First-principles data

SrLa2Te4 (space group I-42d) | r2SCAN+rVV10 | shear modulus of elasticity: 27 GPa | Young's modulus: 69 GPa
BaCaSn (space group Pnma) | r2SCAN+rVV10 | V/N: 37.6 Å^3/atom
YSc2Al (space group P4/mmm) | DFT (r2SCAN) | E_form: -0.22 eV per atom
ilmenite-type NaNbO3 (space group R-3) | DFT (r2SCAN) | net magnetization: 0.00 μB/atom
MgAl2O4 spinel (space group Fd-3m) | DFT (r2SCAN) | bulk modulus B: 201 GPa; vs experimental value: bulk modulus = 203.1 GPa (spinel)
face-centered cubic elemental lead(100) surface | DFT (r2SCAN) | electron work function: 3.91 eV; vs experimental value: work function = 4.01 eV ((100) face)
Nb6W5Rh (space group Immm) | DFT (r2SCAN) | E_form: -0.11 eV per atom
PbMgGa2N4 (space group I-42m) | DFT (r2SCAN) | density ρ: 6.77 g/cm3 | energy relative to the most stable decomposition products: 229 meV per atom | cohesive energy per atom: 3.96 eV per atom
Sn2Te3 (space group P-31m) | r2SCAN+rVV10 | shear modulus of elasticity: 9 GPa | Young's modulus: 24 GPa
LaPd2In (space group P6_3/mmc) | r2SCAN+rVV10 | bulk modulus B: 94 GPa
GdFeO3-type erbium orthoaluminate | hybrid DFT (HSE06) | E_form: -3.50 eV per atom
Ba2MgFe2B2P4O18 (space group P1) | r2SCAN+U | density ρ: 3.99 g/cm3 | energy relative to the most stable decomposition products: 10 meV per atom